First-principles data

| Crystal | Space group | Case | Theory | Remark | Result |
|---|---|---|---|---|---|
| SbVO4 | Cmc21 | - | DFT (r2SCAN) | doubtful | orientationally averaged effective hole mass (harmonic average) 2.522 m_e |
| Fe$_6$CoNi | No. 187 | - | EAM (force field) | - | bulk elastic modulus 125 GPa |
| Cs2NaYbCl6 | Fm-3m | - | rSCAN | - | electron effective mass 1.28 m_e |
| orthorhombic antiperovskite Sr$_3$SiO | - | -2.4% biaxial strain parallel to (001) | DFT (r2SCAN) | - | orientationally averaged effective hole mass (harmonic average) 0.168 m_e; energy difference ΔE with respect to the unstrained lattice 9.836 meV per atom; average in-plane stress (σ$_{xx}$ + σ$_{yy}$)/2 (tensile > 0) -2.570 GPa |